Calculated properties

Task: estimate the rev-vdW-DF2 result for subsurface interstitial B under the Nb(110) surface (1.6 B atoms/nm², most stable site up to 2.15 Å deep).
Answer: maximum displacement of the host atoms 0.77 Å and lattice distortion energy of the host 1.20 eV

Task: estimate the rev-vdW-DF2 result for atomic nitrogen adsorbed on the scandium-terminated (010) surface of ScSi (axes c < a < b, the most weakly bound atom of an adsorbed layer of 5.2 N atoms/nm² (3 per cell), with the others left on the surface, most stable site).
Answer: max. host atom displacement (combined effect of all N in the cell) 0.38 Å and E$_{strain}$ of the host lattice (whole cell, due to all N atoms) 1.50 eV

Task: estimate the rev-vdW-DF2 result for atomic oxygen occupying a subsurface interstice of cobalt/silicon-terminated CoSi(100) (weakest-bound O at 5.1 atoms/nm² (4/cell), most stable site at 2.15–4.3 Å depth, others still adsorbed).
Answer: max. host atom displacement (combined effect of all O in the cell) 0.54 Å and E$_{strain}$ of the host lattice (whole cell, due to all O atoms) 2.71 eV

Task: estimate the rev-vdW-DF2 result for interstitial boron just below the silicon-terminated (111) surface of NiSi$_2$ (2.0 B atoms/nm², lowest-energy site 2.58–5.16 Å below the surface).
Answer: maximum displacement of the host atoms 0.96 Å and lattice distortion energy of the host 1.80 eV

Task: estimate the rev-vdW-DF2 result for adsorbed F on Si-terminated tetragonal WSi$_2$(112) (4 F* per cell, areal density 4.8 nm⁻², weakest-binding F at its minimum-energy site, other F* staying adsorbed).
Answer: max. host atom displacement (combined effect of all F in the cell) 0.08 Å and E$_{strain}$ of the host lattice (whole cell, due to all F atoms) 0.17 eV

Q: What does rev-vdW-DF2 give for interstitial fluorine just below the aluminum-terminated (001) surface of θ-phase CuAl$_2$ (1.4 F atoms/nm², lowest-energy site 2.15–5 Å below the surface)?
A: The maximum displacement of the host atoms is 0.45 Å and the lattice distortion energy of the host is 0.65 eV.

Q: What does rev-vdW-DF2 give for interstitial carbon just below the aluminum-terminated (100) surface of NiAl (most stable subsurface site within 2.15 Å of the surface, 1.5 C per nm²) (remark: a host atom moved far off its site; metastable, as a structure with a displaced host atom lies lower)?
A: The maximum displacement of the host atoms is 1.42 Å and the lattice distortion energy of the host is 1.17 eV.

Task: estimate the rev-vdW-DF2 result for atomic oxygen adsorbed on the aluminum-terminated (100) surface of RuAl (7 O* per cell, areal density 9.8 nm⁻², weakest-binding O at its minimum-energy site, other O* staying adsorbed) (remark: the layer reconstructs the surface, and other reconstructions may be lower).
Answer: max. host atom displacement (combined effect of all O in the cell) 1.86 Å and E$_{strain}$ of the host lattice (whole cell, due to all O atoms) 6.68 eV

Task: estimate the rev-vdW-DF2 result for the TS for inward diffusion of F into the stepped Ir(211) surface (most weakly held atom of an adsorbed F layer, 9.6 atoms per nm² (7 per cell), remainder left on the surface, between the shallow (≤ 2.15 Å) and deeper (2.15–4.3 Å) minima, both lowest-energy sites) (remark: the saddle leads to a state with a displaced host atom).
Answer: max. host atom displacement (combined effect of all F in the cell) 0.99 Å and E$_{strain}$ of the host lattice (whole cell, due to all F atoms) 4.65 eV